DFT results

| compound | space group | system | functional | remark | result |
|---|---|---|---|---|---|
| Mo(OH)_ads → MoO_ads + H_ads on silicon-terminated tetragonal MoSi2(112) | - | - | rev-vdW-DF2 | this method puts whole depositions too far uphill | reaction energy relative to isolated adsorbed species, without coadsorbate interactions -0.34 eV |
| amorphous indium gallium zinc oxide with an atomic ratio of In:Ga:Zn = 1:3:6 | - | O atom (bonded to 1 Ga and 2 Zn; to 1 Ga and 3 Zn without the defect; 3.91 Å from the defect) at interstitial H (charge +1; as a hydroxyl; nearest metals Ga at 2.4 Å, In at 2.6 Å, In at 2.6 Å, Zn at 2.7 Å and Zn at 2.9 Å) | DFT-r2SCAN | not checked against measurements; a learned potential made the glass; without the cell's charged background, about 0.2 eV higher per unit of positive charge; with the core hole its sign may differ | O 1s BE shift (initial state only) vs. mean O BE of the defect-free film -0.14 eV; initial-state ΔBE(O 1s) vs. the same atom without the defect 0.07 eV |
| C | Fd-3m | (111) coherent twin boundary, 2% biaxial tensile strain in the plane, periodic repeat of 35 Å | TASK on r2SCAN geometries | not checked against measurements | calculated band gap of the perfect crystal 4.228 eV |
| bare Ir(111) surface | - | MoCl5 adsorbed, 1.02 nm² supercell | r2SCAN+rVV10 | - | molecular adsorption energy, E(surface + molecule) − E(surface) − E(molecule) -4.16 eV |
| amorphous WN with one W atom replaced by Zr | - | unweighted average over sites | PBEsol on r2SCAN geometries | not checked against measurements; a learned potential made the glass | substitution energy relative to bulk Zr and bulk W -2.47 eV |
| decomposition of adsorbed RuF to Ru and F adatoms on Ru(0001) precovered with 23.6 × 10¹⁴ B atoms/cm² | - | surface cell area 1.02 nm² | rev-vdW-DF2 | this method missed its lab check on clean surfaces' barriers; the surface itself rearranges; the layer rearranges into a lower form than its reference; the layer has a lower arrangement that the search missed; the search may have missed a lower arrangement of the layer; only an estimate, as no saddle converged; the top lies below the separated reactants or products | reverse reaction barrier with respect to separately adsorbed products 0.55 eV |
| monoclinic HfO2 | - | copper substitutional on hafnium, charge +1, spin 1, about C1 symmetry, nucleus: Hf with 7 O at 2.06 to 2.17 Å, 4.44 Å from the atom with the most spin | DFT-HSE06 | a lower, rearranged state exists; the ground state is unsure | Voronoi atomic spin population ρ -0.017 electrons; Ns↑ − Ns↓ in the atom's PAW sphere -0.001 electrons; net p-electron spin within the atom's projector augmented-wave sphere -0.001 electrons; d-projected spin magnetization within the atom's PAW sphere -0.017 electrons |
| the gas-phase reaction Mo((CH3)3CN)2(N(CH3)2)2 → Mo((CH3)3CN)2(CH3NCH2) + HN(CH3)2 | - | - | RPBE//PBE0-D3(BJ) | not checked against measurements | ΔH_rxn at 298 K 167.4 kJ/mol |
| electron-attachment-induced cleavage of vapor-phase SiHCl2Br into neutral SiHClBr and the atomic chlorine anion | - | - | PBE0-D3(BJ)//ωB97X-D3(BJ) | not checked against measurements | thermochemical threshold at 0 K 1.04 eV |
| decomposition of surface-bound BH2Br to surface-bound BH2 and bromine adatom on Mo(321) | - | - | harmonic transition-state theory on optB88-vdW//rev-vdW-DF2 | the same calculation in rev-vdW-DF2 missed its lab check on barriers | log10 of the forward rate coefficient in s⁻¹ at 200 °C 12.8; log10 of the forward rate coefficient in s⁻¹ at 300 °C 12.8; log10 of the forward rate coefficient in s⁻¹ at 400 °C 12.7; log10 kb (s⁻¹ per site, unit coverages) at 300 °C -0.8; base-10 logarithm of the reactive sticking coefficient at 300 °C 0.0 |
| amorphous SiO2 film surface with an areal OH density of 4.1/nm² | - | reaction O-H* + MoO2Cl2 → O-MoO2Cl* + HCl at a full inhibitor layer of HCOOH (bound by HCOOH + OH* → CHO2* + H2O; 4.1 per nm²), less one molecule per cell,, supercell area 1.45 nm², p_gas = 10 Pa | transition-state theory on ωB97M-V//r2SCAN+rVV10 | not checked against measurements; one patch of a glass that a learned potential made; the slab has a lower form; with estimated vibrations | log10(r_net / s⁻¹) per site at 250 °C, competing reactions neglected -3.3; log10(r_net / s⁻¹) per site at 400 °C, competing reactions neglected -2.8; log10(r_net / s⁻¹) per site at 550 °C, competing reactions neglected -2.4 |
| formation of [Zr(OH)3(H2O)3]⁺(aq) from [Zr(OH)2(H2O)6]²⁺(aq) with release of H⁺ and 2 H2O into solution | - | - | PBE0-D3(BJ)/SMD//B3LYP-D4 with 12 explicit outer waters | the same calculation in ωB97M-V/SMD missed its lab check; the method's mean absolute error on like measurements is 2.2 log units | pK_a at 25 °C -2.4 |
| CuAl | C2/m | (100) surface, outer planes as cut: Cu/Al/Al/Cu at depths of 0.0/0.1/0.5/1.3 Å, axes: 12.1 × 4.1 × 6.9 Å | optB88-vdW//rev-vdW-DF2 | not checked against measurements | electron work function 4.22 eV |
| Ta_5/TiC(100) (clean surface) | - | energetically preferred flat adsorption geometry | r2SCAN+rVV10 | - | shortest Ta-Ta distance in the cluster 2.49 Å; shortest distance to a surface C atom 1.99 Å; cluster net charge from Bader analysis 2.18 e; Hirshfeld net spin population N↑ − N↓ of the cluster 1.3 Bohr magnetons; metal–support adhesion energy of the whole cluster, with the free cluster held in its adsorbed shape (positive if bound) 17.24 eV |
| beta-Si3N4 | P63/m | chromium substitutional on silicon, net spin moment: 3 μB for charge -1, 4 μB for charge -2 | DFT-r2SCAN | such values missed their lab check | ΔE_rel at q = -1, initial geometry q = -2 0.71 eV; Huang-Rhys parameter for charge state -1, from the relaxed geometry of charge state -2 11; effective phonon frequency ħΩ for charge state -1 in the -1/-2 configuration coordinate diagram 55 meV; ΔE_rel at q = -2, initial geometry q = -1 0.67 eV; Huang-Rhys parameter for charge state -2, from the relaxed geometry of charge state -1 11; effective phonon frequency ħΩ for charge state -2 in the -1/-2 configuration coordinate diagram 52 meV |
| Al3 Sc1 | Pm-3m | off-center substitutional Rh at the Sc site | DFT-r2SCAN | not checked against measurements | relative formation energy of Rh (most stable site = 0) under extreme Al-rich conditions, at which a native defect forms at no energy cost 0.00 eV; relative formation energy of Rh (most stable site = 0) under extreme Sc-rich conditions, at which a native defect forms at no energy cost 3.14 eV; relative formation energy of Rh (most stable site = 0) at chemical potentials midway between the two limits 1.41 eV |
| the gas-phase dissociation Si(SiH3)3⁻ → Si(SiH3)2⁻ + SiH3 | - | - | ωB97M-V//ωB97X-D3(BJ) | not checked against measurements | E_diss at 0 K 3.13 eV |
| gas-phase DEA reaction AsOCl2 + e⁻ → AsOCl⁻ + Cl | - | - | PBE0-D3(BJ)//ωB97X-D3(BJ) | not checked against measurements | thermochemical threshold at 0 K -0.31 eV |
| OSG (SiCOH) with a Si-CH2-Si to Si-O-Si ratio of 1:3 (Si32C16O48H32 cell) | - | one Ar atom, lowest-energy site in one cell, centered 2.85 Å from the nearest atom of the pristine glass, shortest contact Ar–H 2.88 Å | PBE0-D3(BJ) on r2SCAN+rVV10 geometries | not checked against measurements; the glass is a bond-switching model | solution energy E_sol (gas-phase reference, negative = bound) -0.19 eV |
| Sn(OMe)4 adsorbed on hydroxylated α-Al2O3(0001), with 15.3 bridging OH per nm² | - | molecular adsorption, coverage 0.73 nm⁻² | r2SCAN+rVV10 | - | net QTAIM charge of the adsorbate -0.08 e; change in vacuum level on adsorption 0.20 eV |
| zinc-blende GaP | F-43m | Ti on Ga's site, with the pure elements as reservoirs | rev-vdW-DF2 with HSE06 band edges | not checked against measurements | formation energy ΔEf with the Fermi level at the center of the bandgap 0.62 eV; defect charge state q (EF at midgap) 0.00 e |
| wurtzite GaN | P63mc | Rh on Ga's site, with the pure elements as reservoirs | rev-vdW-DF2 with HSE06 band edges | not checked against measurements | formation energy ΔEf with the Fermi level at the center of the bandgap 4.79 eV; defect charge state q (EF at midgap) 1 e |
| bixbyite In2O3 | Ia-3 | F on O's site next to N on O's site, charge 0, atom: N with 4 In at 2.12 to 2.17 Å, part of the defect | HSE06 ΔSCF on r2SCAN geometries | such values missed their lab check | N 1s binding energy minus that of nitrogen substituting for oxygen in charge state -1 0.69 eV |
| non-crystalline In-Ga oxide of metal composition In:Ga = 3:1 | - | O atom (bonded to 2 In and 1 Ga; 2.33 Å from the defect) at an O vacancy (charge +2; the missing O was bonded to 3 In and 1 Ga; nearest metals In at 2.2 Å, Ga at 2.3 Å, In at 2.3 Å, In at 2.8 Å and Ga at 3.1 Å) | DFT-r2SCAN | not checked against measurements; a learned potential made the glass; without the cell's charged background, about 0.2 eV higher per unit of positive charge; with the core hole its sign may differ | O 1s BE shift (initial state only) vs. mean O BE of the defect-free film 0.05 eV; initial-state ΔBE(O 1s) vs. the same atom without the defect 0.37 eV |